Simulation summary

At the r2SCAN+rVV10//rev-vdW-DF2 level, Al(C2H5)2(dmap) adsorbed on Al/Cu-terminated η2-CuAl(001) (axes b < c < a) (dmap: 1-dimethylamino-2-propoxide) (remark: the same calculation in rev-vdW-DF2 missed its lab check on binding energies) shows a harmonic free energy of adsorption at 10 Pa and 200 °C of -0.86 eV, a harmonic free energy of adsorption at 10 Pa and 300 °C of -0.55 eV and a harmonic free energy of adsorption at 10 Pa and 400 °C of -0.25 eV.